Simulation summary

Crystal  Case  Functional  Remark  one third of the trace of the 69Ga hyperfine tensor A, atom with the most spin, charge state 0 [MHz]
N vacancy with added O near the interface of SiO2 on the polar faces of GaN  1.3 Å deep in GaN, interface 1, Ga-face (0001) GaN/SiO₂  HSE  one site in one model; this method missed its lab check  4398.0